DFT results

DFT-PBE gives C on the N site (site 3 of 4) in Sc5InN6 [No. 65] (1/12 substitution) (remark: doubtful) a total spin moment per cell of 0.115 μ_B and a largest atomic spin magnetic moment of 0.032 μ_B. DFT-r2SCAN gives C on the N site (site 1 of 8) in ordered Ge0.5Si2.5N4 [No. 6] (6.25% C-doped) a total spin moment per cell of 1 μ_B and a largest atomic spin magnetic moment of 0.399 μ_B. DFT (LDA) gives Sn substituting for In (site 2 of 2) in ZnIn2Se4 [I-4] (under -1% of biaxial strain in the (001) plane, 1 in 10) (remark: doubtful) a total spin moment per cell of 0.247 μ_B and a largest atomic spin magnetic moment of 0.042 μ_B. PW91 predicts that a neutral Te vacancy in PbSnSTe [R3m] (28-atom cell) (remark: doubtful) has a total spin moment per cell of 0.250 μ_B and a largest atomic spin magnetic moment of 0.037 μ_B. DFT-r2SCAN predicts that a neutral Cl vacancy in rock-salt LiCl [Fm-3m] (54-atom cell) has a total spin moment per cell of 1 μ_B and a largest atomic spin magnetic moment of 0.017 μ_B. DFT-PBE predicts that P on the Si site in C40 CrSi2 (1/18 substitution) has a total spin moment per cell of 0.993 μ_B and a largest atomic spin magnetic moment of 0.349 μ_B. PW91 predicts that a neutral N vacancy (next to 3 Ge) in ordered Ge1.5Si1.5N4 [No. 174] (28 atoms per supercell) has a total spin moment per cell of 0.999 μ_B and a largest atomic spin magnetic moment of 0.123 μ_B. DFT-r2SCAN predicts that Cl on the S site in K2S [No. 225] (1/8 substitution) (remark: doubtful) has a total spin moment per cell of 0.001 μ_B and a largest atomic spin magnetic moment of 0.000 μ_B. DFT-PBE predicts that a neutral Sb self-interstitial in Na3Sb [No. 63] (32-atom supercell at -1.2% (11-20) epitaxial strain) (remark: doubtful) has a total spin moment per cell of 0.250 μ_B and a largest atomic spin magnetic moment of 0.127 μ_B. DFT-PBE gives Sn on the As site (site 1 of 3) in ordered In0.5Ga0.5P0.25As0.75 [No. 160] (1/12 substitution) (remark: doubtful: the moment doesn't fit the electron count, so bands are partly filled on this k-mesh) a total spin moment per cell of 0.669 μ_B and a largest atomic spin magnetic moment of 0.142 μ_B. DFT-PBE gives P on the S site in ordered MgS0.5Se0.5 [No. 119] (1/8 substitution) (remark: doubtful) a total spin moment per cell of 1.005 μ_B. DFT-PBE predicts that Sb on the Se site (next to 3 W) in ordered W0.25Mo0.75S1.5Se0.5 [No. 156] (1/6 substitution) (remark: doubtful: the moment doesn't fit the electron count, so bands are partly filled on this k-mesh) has a total spin moment per cell of 0.851 μ_B and a largest atomic spin magnetic moment of 0.265 μ_B. revPBE+D3(BJ) gives a neutral Sn vacancy in cubic BaSnO3 [Pm-3m] (40-atom cell) (remark: doubtful: the moment doesn't fit the electron count, so bands are partly filled on this k-mesh) a total spin moment per cell of 3.333 μ_B and a largest atomic spin magnetic moment of 0.375 μ_B. DFT-PBEsol predicts that a neutral Sn vacancy in K2SnO3 [No. 62] (24 atoms per supercell) has a total spin moment per cell of 2.001 μ_B and a largest atomic spin magnetic moment of 0.380 μ_B. DFT-PBE predicts that a neutral Ge vacancy in ordered Ge0.5Si0.5O2 [No. 65] (24 atoms per supercell) (remark: doubtful: the moment doesn't fit the electron count, so bands are partly filled on this k-mesh) has a total spin moment per cell of 0.505 μ_B and a largest atomic spin magnetic moment of 0.060 μ_B. rev-vdW-DF2 predicts that Cr on the Ni site in brucite-type H2NiO2 (1/9 substitution) has a total spin moment per cell of 18 μ_B and a largest atomic spin magnetic moment of 2.837 μ_B. DFT-PBE gives Se on the P site (next to 6 Ba and 3 Li) in LiBaP [No. 189] (16.7% Se-doped) (remark: doubtful) a total spin moment per cell of 0.375 μ_B and a largest atomic spin magnetic moment of 0.015 μ_B. DFT-PBE gives Cu substituting for Zn (site 3 of 3) in MgZn5O6 [R3] (1 in 10) a total spin moment per cell of 0.998 μ_B and a largest atomic spin magnetic moment of 0.578 μ_B. DFT-PBE gives a neutral Cd vacancy in a sheet of CdNiTiTe4 (28-atom cell) (remark: doubtful) a total spin moment per cell of 1.34 μ_B. DFT-PBE gives a neutral Nb vacancy (5-fold site) in a sheet of Nb2O5 (28 atoms per supercell) (remark: doubtful: the moment doesn't fit the electron count, so bands are partly filled on this k-mesh) a total spin moment per cell of 2.408 μ_B and a largest atomic spin magnetic moment of 0.586 μ_B. DFT-PBEsol gives a neutral Mg vacancy in ordered Mg0.5Zn0.5F2 [No. 65] (biaxially strained by -2% in the (001) plane (tetragonal {001}), cell of 24 atoms) (remark: doubtful) a total spin moment per cell of 2 μ_B. DFT (LDA) gives Ca on the In site in a sheet of BiInSe3 (in-plane biaxial strain ε = -0.8%, substitution fraction 1/7) (remark: doubtful) a total spin moment per cell of 0.000 μ_B and a largest atomic spin magnetic moment of 0.000 μ_B. DFT (LDA) gives a neutral Hf vacancy in a sheet of ordered Hf0.5Zr0.5NCl (24 atoms per supercell) a total spin moment per cell of 1.996 μ_B and a largest atomic spin magnetic moment of 0.282 μ_B. DFT-PBEsol gives Mg on the Al site (site 1 of 4) in GaAl2N3 [No. 156] (25% Mg-doped) (remark: doubtful: the moment doesn't fit the electron count, so bands are partly filled on this k-mesh) a total spin moment per cell of 0.884 μ_B and a largest atomic spin magnetic moment of 0.302 μ_B. DFT-r2SCAN predicts that F substituting for O in α-quartz SiO2 [P3221] (1 in 18) has a total spin moment per cell of 1 μ_B and a largest atomic spin magnetic moment of 0.287 μ_B. WC predicts that Ga on the Ge site (4-fold site) in ordered Sn0.5Ge2.5N4 [No. 166] (20% Ga-doped) has a total spin moment per cell of 0.969 μ_B and a largest atomic spin magnetic moment of 0.122 μ_B. DFT-PBE gives Bi on the Ti site in rutile TiO2 [No. 136] (1/8 substitution) (remark: doubtful) a total spin moment per cell of 0.498 μ_B and a largest atomic spin magnetic moment of 0.125 μ_B. r²SCAN+rVV10 predicts that a neutral C vacancy in Na2PtC2 [No. 164] (30 atoms per supercell) has a total spin moment per cell of 2 μ_B and a largest atomic spin magnetic moment of 0.680 μ_B. DFT-PBEsol predicts that a neutral Si vacancy in orthorhombic MgSiN2 [Pna21] (32-atom cell) (remark: doubtful: the moment doesn't fit the electron count, so bands are partly filled on this k-mesh) has a total spin moment per cell of 3 μ_B and a largest atomic spin magnetic moment of 0.522 μ_B. DFT-PBE gives Pb on the Sb site (site 1 of 2) in a sheet of ScBiSb2Te6 (1/4 substitution) (remark: doubtful: the moment doesn't fit the electron count, so bands are partly filled on this k-mesh) a total spin moment per cell of 0.577 μ_B and a largest atomic spin magnetic moment of 0.068 μ_B. DFT (LDA) predicts that Ga on the Cd site in otavite (CdCO3) [No. 167] (25% Ga-doped) (remark: doubtful) has a total spin moment per cell of 0.000 μ_B and a largest atomic spin magnetic moment of 0.000 μ_B. DFT-PBE predicts that a neutral In vacancy (next to 2 As and 2 P) in In4PAs2Sb [Pmm2] (32-atom cell) (remark: doubtful) has a total spin moment per cell of 0.340 μ_B and a largest atomic spin magnetic moment of 0.017 μ_B.